Crystal, System, Method, Remark, Result
amorphous Si3N4 with 4.3 NH2 and 4.3 NH per nm², "bis(ethylcyclopentadienyl)ruthenium adsorbed on a full inhibitor layer of methanesulfonic acid (bound by MeSO3H + NH2* → CH3SO3* + NH3; 3.4 per nm²), 1.16 nm² cell, gas at 10 Pa", transition-state theory on r2SCAN+rVV10, not checked against measurements; one patch of a glass that a learned potential made; the slab has a lower form; with estimated vibrations, "common logarithm of the fraction of sites occupied by the intact molecule at equilibrium at 250 °C, disregarding reactions -7.7"
"methylated amorphous SiO2 (a model of SiOCH), with 2.8 Si-CH3 and 1.4 OH per nm²", "tricarbonyl(trimethylenemethane)ruthenium adsorbed on a full inhibitor layer of acetic acid (bound by AcOH + OH* → C2H3O2* + H2O; 0.7 per nm²), 1.45 nm² cell, gas at 10 Pa", transition-state theory on HSE06-D3(BJ)//r2SCAN+rVV10, not checked against measurements; one patch of a glass that a learned potential made; the slab may have a lower form; with estimated vibrations, "common logarithm of the fraction of sites occupied by the intact molecule at equilibrium at 250 °C, disregarding reactions -8.8"
clean Co(0001), "MoO2Cl2 adsorbed on a full inhibitor layer of aniline (bound by aniline → C6H6N* + ½ H2; 2.0 per nm²), in-plane cell area 1.47 nm², pressure of the gas 10 Pa", transition-state theory on r2SCAN+rVV10, "not checked against measurements; the inhibitors move aside, over an unknown barrier; with estimated vibrations", "common logarithm of the fraction of sites occupied by the intact molecule at equilibrium at 400 °C, disregarding reactions -0.1"
clean (100)-oriented TiN surface, "tetrakis(dimethylamido)hafnium adsorbed on a full inhibitor layer of trimethoxy(propyl)silane (bound by Si(nPr)(OMe)3 → SiC5H13O2* + CH3O*; 1.7 per nm²), less one molecule per cell,, in-plane cell area 1.78 nm², pressure of the gas 10 Pa", transition-state theory on optB88-vdW//r2SCAN+rVV10, not checked against measurements; its electronic state is in doubt; with estimated vibrations, "common logarithm of the fraction of sites occupied by the intact molecule at equilibrium at 250 °C, disregarding reactions -3.8"
amorphous Al2O3 with 7.2 OH per nm², "dicarbonyl(methylcyclopentadienyl)(nitrosyl)molybdenum adsorbed on a full inhibitor layer of (dimethylamino)trimethylsilane (bound by SiMe3(NMe2) + H* → SiC3H9* + C2H7N; 2.7 per nm²), less one molecule per cell,, 1.11 nm² cell, gas at 10 Pa", transition-state theory on HSE06-D3(BJ)//r2SCAN+rVV10, not checked against measurements; one patch of a glass that a learned potential made; the slab has a lower form; with estimated vibrations, "common logarithm of the fraction of sites occupied by the intact molecule at equilibrium at 250 °C, disregarding reactions -7.1"
clean Ru(0001), "tricarbonyl(trimethylenemethane)ruthenium adsorbed on a full inhibitor layer of pivalic acid (bound by tBuCOOH → C5H9O2* + ½ H2; 3.8 per nm²), less one molecule per cell,, in-plane cell area 1.57 nm², pressure of the gas 10 Pa", transition-state theory on optB88-vdW//r2SCAN+rVV10, not checked against measurements; it binds more strongly between the inhibitors; with estimated vibrations, "common logarithm of the fraction of sites occupied by the intact molecule at equilibrium at 250 °C, disregarding reactions -7.8"
bare Mo(110), "trimethylindium adsorbed on a full inhibitor layer of (dimethylamino)trimethylsilane (bound by SiMe3(NMe2) → SiC5H14N* + ½ H2; 2.0 per nm²), 1.54 nm² cell, gas at 10 Pa", transition-state theory on r2SCAN+rVV10, not checked against measurements; with estimated vibrations, "common logarithm of the fraction of sites occupied by the intact molecule at equilibrium at 250 °C, disregarding reactions -8.2"
clean Cu(111), "hexafluoroacetylacetone (enol) adsorbed, in-plane cell area 0.88 nm², pressure of the gas 10 Pa", transition-state theory on optB88-vdW//r2SCAN+rVV10, not checked against measurements, "common logarithm of the fraction of sites occupied by the intact molecule at equilibrium at 250 °C, disregarding reactions -11.9"
clean W(110), "methoxytrimethylsilane adsorbed, in-plane cell area 1.13 nm², pressure of the gas 10 Pa", transition-state theory on rev-vdW-DF2//r2SCAN+rVV10, this method missed its lab check on desorption, "common logarithm of the fraction of sites occupied by the intact molecule at equilibrium at 250 °C, disregarding reactions -6.5"
amorphous HfO2 surface with an OH density of 6.7 nm⁻², "tetrakis(dimethylamido)hafnium adsorbed on a full inhibitor layer of hexamethyldisilazane (bound by SiMe3(NHSiMe3) + H* → SiC3H9* + SiC3H11N; 2.5 per nm²), in-plane cell area 1.19 nm², pressure of the gas 10 Pa", transition-state theory on ωB97M-V//r2SCAN+rVV10, not checked against measurements; one patch of a glass that a learned potential made; with estimated vibrations, "common logarithm of the fraction of sites occupied by the intact molecule at equilibrium at 250 °C, disregarding reactions -7.3"
amorphous TiO2 surface with an OH density of 4.1 nm⁻², "tricarbonyl(1,3-cyclohexadiene)ruthenium adsorbed, in-plane cell area 1.46 nm², pressure of the gas 10 Pa", transition-state theory on r2SCAN+rVV10, not checked against measurements; one patch of a glass that a learned potential made, "common logarithm of the fraction of sites occupied by the intact molecule at equilibrium at 250 °C, disregarding reactions -6.1"
amorphous Ta2O5 surface with an OH density of 4.7 nm⁻², "tricarbonyl(trimethylenemethane)ruthenium adsorbed, in-plane cell area 1.27 nm², pressure of the gas 10 Pa", transition-state theory on rev-vdW-DF2//r2SCAN+rVV10, not checked against measurements; one patch of a glass that a learned potential made; the slab has a lower form, "common logarithm of the fraction of sites occupied by the intact molecule at equilibrium at 250 °C, disregarding reactions -7.2"
clean (001) surface of C54-type TiSi2, "MoCl5 adsorbed on a full inhibitor layer of butylphosphonic acid (bound by BuPO3H2 → PC4H10O3* + H*; 3.8 per nm²), less one molecule per cell,, in-plane cell area 1.57 nm², pressure of the gas 10 Pa", transition-state theory on rev-vdW-DF2//r2SCAN+rVV10, "not checked against measurements; the adsorbed precursor is ionized, so this holds only at about one per cell; the slab has a lower form; with estimated vibrations", "common logarithm of the fraction of sites occupied by the intact molecule at equilibrium at 400 °C, disregarding reactions -1.0"